3R-TaS2, two-dimensional crystal, N = 3 layers; PBE+rVV10L; DOS within ~0.2 eV of E_F: 0.744 states/eV per atom
PdTe2, (10-10) film, about 11 Å thick, with I for the outermost Te; DFT-PBEsol; DOS within ~0.2 eV of E_F: 0.295 states/eV per atom
Hf2 Ta3 (100) [#12], 20.7 Å thick film; DFT (LDA); DOS within ~0.2 eV of E_F: 1.264 states/eV per atom
hcp Al (11-20), 9.9 Å thick film; DFT-PBEsol; DOS within ~0.2 eV of E_F: 0.505 states/eV per atom
Hf2Ti2C3N [R-3m], (11-20) surface, 4.7 Å film; DFT-PBEsol; DOS within ~0.2 eV of E_F: 0.423 states/eV per atom
1T-Nb2CS2, two-dimensional crystal, N = 2 layers; DFT (LDA); DOS within ~0.2 eV of E_F: 0.259 states/eV per atom
Al1 As1, (11-20) thin film, ~9 Å thick, outermost As replaced by Sb; DFT-PBE; DOS within ~0.2 eV of E_F: 0.269 states/eV per atom
rammelsbergite (NiAs2) [Pnnm], (100) surface, 7.0 Å film; DFT-PBEsol (remark: doubtful); DOS within ~0.2 eV of E_F: 0.515 states/eV per atom
Ge1 W1 (001) [#198], 12.5 Å thick film; DFT-PBEsol; DOS within ~0.2 eV of E_F: 0.595 states/eV per atom
S2 Ti1 [#164], two-dimensional crystal, N = 5 layers; DFT (LDA); DOS within ~0.2 eV of E_F: 0.198 states/eV per atom
Ge4 Ti1 V1 (110) [#22], 6.4 Å thick film; DFT-PBEsol; DOS within ~0.2 eV of E_F: 0.633 states/eV per atom
Nb1 Re1 Si1 (10-10) [#189], 5.9 Å thick film; DFT-PBE; DOS within ~0.2 eV of E_F: 1.017 states/eV per atom